Computed values

Formula  Space group  System  Method  Calculated band gap [eV]
YInN2  Cm  +1.2% biaxial strain in the (010) plane  LDA  1.06